First-principles data

Crystal & Space group & Case & Theory & Result \\
\hline
Ti$_{4}$WC$_{5}$ & R$\bar{3}$m & +2% strain along [0001], no Poisson relaxation & GFN1-xTB (tight binding) & total energy per atom referenced to zero strain 5.025 meV per atom; uniaxial stress (+ tensile, − compressive) 8.165 GPa \\
SnSiO4 & Pnc2 & +2.25% shear strain between [001] and [010] & MACE-MPA-0 (machine-learned potential) & total energy per atom referenced to zero strain 0.540 meV per atom; tangential stress 0.766 GPa \\